Simulation summary

Within ωB97X-D3(BJ), gaseous [(CuCl)2]⁺ (doublet, cation of: copper monochloride dimer) is found to have an internuclear separation R(Cu–Cu) of 2.669 Å and a minimum internuclear distance r_min(Cu–Cl) of 2.192 Å.
gaseous [CuCl]2 (name: copper monochloride dimer) was studied in ωB97X-D3(BJ), where its internuclear separation R(Cu–Cu) equals 2.412 Å and its minimum internuclear distance r_min(Cu–Cl) equals 2.263 Å.